DFT results

- Ca2Zn2SiGe in C2/m: optB88-vdW (remark: doubtful: it includes the strain energy of another functional's geometry) energy of mixing from CaZnSi and CaZnGe in the P63/mmc structure 0.013 meV/atom